Computed values

According to r2SCAN+U+rVV10, NiTl2I4Br2 [C2/m] has a net magnetization of 0.0 Bohr magnetons per atom. According to r2SCAN, VGa2O4 [Imma] has a net magnetization of 0.0 Bohr magnetons per atom. According to r2SCAN+rVV10, PdCa3Ba [I4mm] has a net magnetization of 0.1 Bohr magnetons per atom. According to r2SCAN, MoWO4 [P-1] has a net magnetization of 0.0 Bohr magnetons per atom. According to r2SCAN, V5P3 [P63/mcm] has a net magnetization of 0.0 Bohr magnetons per atom. According to r2SCAN, NiTi3S6 [P-31c] has a net magnetization of 0.0 Bohr magnetons per atom. According to r2SCAN+rVV10, TiAt2 [P-3m1] has a net magnetization of 0.0 Bohr magnetons per atom. According to r2SCAN, Zn4ScLa5 [P4/mmm] has a net magnetization of 0.0 Bohr magnetons per atom. According to r2SCAN, Ruddlesden-Popper CoSr2O4 has a net magnetization of 0.3 Bohr magnetons per atom. According to r2SCAN, Ir2CuO6 [P42/mnm] has a net magnetization of 0.0 Bohr magnetons per atom. According to r2SCAN+U+rVV10, LiVI4 [P-1] has a net magnetization of 0.3 Bohr magnetons per atom. According to r2SCAN, CuTi2O10P2 [P21/c] has a net magnetization of 0.1 Bohr magnetons per atom. At the r2SCAN level, NbSr6O8 [Fm-3m] shows a net magnetization of 0.0 Bohr magnetons per atom. At the r2SCAN+U+rVV10 level, TiOI [Pmmn] shows a net magnetization of 0.3 Bohr magnetons per atom. According to r2SCAN+U, VTiO4 [C2/m] has a net magnetization of 0.2 Bohr magnetons per atom. At the r2SCAN+U level, La2MnVO6 [P21/c] shows a net magnetization of 0.6 Bohr magnetons per atom. According to r2SCAN+rVV10, Pu2TeI2 [R-3m] has a net magnetization of 2.4 Bohr magnetons per atom. At the r2SCAN level, Ta2S3 [P6322] shows a net magnetization of 0.0 Bohr magnetons per atom. According to r2SCAN, Mn2Zr [P63/mmc] has a net magnetization of 0.0 Bohr magnetons per atom. According to r2SCAN, FeSbTe [P21/c] has a net magnetization of 0.0 Bohr magnetons per atom. According to r2SCAN, Co5LaP3 [Cmcm] has a net magnetization of 0.4 Bohr magnetons per atom. According to r2SCAN, Mn2CoAl2B2 [Cmmm] has a net magnetization of 0.0 Bohr magnetons per atom. According to r2SCAN, V3AsN [Cmcm] has a net magnetization of 0.0 Bohr magnetons per atom. According to r2SCAN, GdLa15O24 [C2] has a net magnetization of 0.2 Bohr magnetons per atom.